r2SCAN meta-GGA gives the (100) surface of UO3 in P212121 (10.4 Å film) a CBM depth below vacuum of 5.26 eV.